r²SCAN predicts that MoWIr6Ge8 [R3, #146] (P = 8 GPa) has an average DOS within approximately ±0.4 eV of the Fermi level of 0.449 states/eV per atom.
HSE06 predicts that NiWSe4 [P2/c, #13] (uniaxial [100] strain of -1.5%) has an average DOS within approximately ±0.4 eV of the Fermi level of 0.477 states/eV per atom.